Computed values

Compound  Space group  Case  Functional  Result
CaTaFe4  F-43m  +3% biaxial strain in the (001) plane, other dimensions held  MACE-MPA-0 (machine-learned potential)  energy relative to the unstrained cell 23.56 meV/atom; mean in-plane stress, positive in tension 7.913 GPa
Bi2Te3  -  2D sheet, isotropic in-plane strain of -1%  SevenNet-l3i5 (machine-learned potential)  energy relative to the unstrained cell 1.077 meV/atom; mean in-plane stress, positive in tension -0.516 N/m
WO3  Pm-3m  +0.75% biaxial strain in the (001) plane  BLYP  energy relative to the unstrained cell 3.028 meV/atom; mean in-plane stress, positive in tension 4.385 GPa
InGa2As2Sb  P3m1  +3% biaxial strain in the (0001) plane  MACE-MPA-0 (machine-learned potential)  energy relative to the unstrained cell 15.69 meV/atom; mean in-plane stress, positive in tension 2.898 GPa
SrCaRu2O6  I-42m  (001)-plane biaxial strain: +2.4%  MACE-MPA-0 (machine-learned potential)  energy relative to the unstrained cell 6.838 meV/atom; mean in-plane stress, positive in tension 3.719 GPa
Al6P5N  P31m  (0001)-plane biaxial strain: +2.4%  PBE  energy relative to the unstrained cell 13.36 meV/atom; mean in-plane stress, positive in tension 4.525 GPa
Fe3PtNi8  Pmmm  +3% biaxial strain parallel to (100), zero out-of-plane strain  EAM (force field)  energy relative to the unstrained cell 20.38 meV/atom; mean in-plane stress, positive in tension 8.834 GPa
TaMoS2Se2  P-6m2  (0001)-plane biaxial strain: -3%  PBE+D3(BJ)  energy relative to the unstrained cell 28.03 meV/atom; mean in-plane stress, positive in tension -7.602 GPa
SnPt2S6  P-31m  +2% biaxial strain in the (0001) plane, other dimensions held  SevenNet-l3i5+D3(BJ) (machine-learned potential)  energy relative to the unstrained cell 8.102 meV/atom; mean in-plane stress, positive in tension 3.147 GPa
YScAl2O6  P-3m1  (10-10)-plane biaxial strain: -2.4%  CHGNet 0.3.0 (machine-learned potential)  energy relative to the unstrained cell 9.861 meV/atom; mean in-plane stress, positive in tension -5.926 GPa
ordered GaAs0.8Sb0.2  R3m  uniaxially strained by -2.4% along [0001]  PET-OMat-S (machine-learned potential)  energy relative to the unstrained cell 4.985 meV/atom; uniaxial stress, positive in tension -2.606 GPa
WMoTe4  P-6m2  -3% biaxial strain in the (0001) plane  rev-vdW-DF2  energy relative to the unstrained cell 23.71 meV/atom; mean in-plane stress, positive in tension -5.056 GPa
SiO2  I4/mmm  -3% uniaxial strain along [100]  PET-OMAD-S (machine-learned potential)  energy relative to the unstrained cell 0.350 meV/atom; uniaxial stress, positive in tension -0.403 GPa
ordered Hf0.5Zr0.5O2  P21  (010)-plane biaxial strain: +3.6%  SevenNet-l3i5 (machine-learned potential)  energy relative to the unstrained cell 25.97 meV/atom; mean in-plane stress, positive in tension 9.534 GPa
ZrTi2N3  P-3m1  uniaxially strained by -0.75% along [0001]  PET-OMAD-S (machine-learned potential)  energy relative to the unstrained cell 0.494 meV/atom; uniaxial stress, positive in tension -2.006 GPa
B1 MgTe  -  (001)-plane biaxial strain: +0.5%  r2SCAN  energy relative to the unstrained cell 0.352 meV/atom; mean in-plane stress, positive in tension 0.520 GPa